First-principles data

a free-standing (-111) film of 5 cation layers cut from monoclinic (P21/c) HfO2, bare by r2SCAN+rVV10 (remark: not checked against measurements) -> E_surf (mean of both faces) 1.50 J/m2, energy with respect to the bulk monoclinic (P21/c) phase 409.1 meV per cation, magnitude of the vacuum-level step across the film 0.00 eV
unsupported 5-cation-layer Hf0.5Zr0.5O2 (101) slab cleaved from the centrosymmetric orthorhombic Pbcn phase, indices in the a, b, c = 4.9, 5.7, 5.2 Å setting, Hf/Zr alternating plane by plane, adsorbate-free by r2SCAN on r2SCAN+rVV10 geometries (remark: not checked against measurements; it may have no barrier to the lower form; only metastable) -> E_surf (mean of both faces) 1.66 J/m2, energy with respect to the bulk monoclinic (P21/c) phase 955.1 meV per cation, magnitude of the vacuum-level step across the film 0.37 eV